Formula, Symmetry, Method, Highest phonon frequency calculated with PBEsol [cm^-1], "Largest imaginary phonon frequency from PBEsol (shown as negative, 0 if none) [cm^-1]", Lowest zone-centre optic phonon wavenumber calculated with PBEsol (negative when imaginary) [cm^-1], Phonon band centre of the Ir sublattice (DFT-PBEsol) [cm^-1], DFT-PBEsol per-axis ⟨u²⟩^(1/2) of Ir at T = 298 K [Å], DFT-PBEsol per-axis ⟨u²⟩^(1/2) of Ir at T = 0 K [Å]
DyIrSi3, I4mm, "PBEsol, harmonic", 469, 0, 94, 141, 0.063, 0.0282